[r²SCAN+D3(BJ)] monoclinic Ga3In3S2Te4 [Cm, #8]: calculated minimum vertical band gap = 1.182 eV
[PET-OMat-S (machine-learned potential)] orthorhombic ordered Ta0.5Nb1.5C [Pmn2_1, #31], (0 1 0) surface plane, 10.9 Å film: specific surface energy = 2.77 J/m²
[TASK] orthorhombic SiS2, Br_S defect, 1 in 32: total spin magnetic moment of the cell = 1.003 μ_B, largest local magnetic moment (spin contribution) = 0.194 μ_B
[DFT (PBEsol)] Ca2Ir3PtSi4 [C222], Al substituting for Si (site 2 of 3), 1 in 12: ΔE_sub = 0.11 eV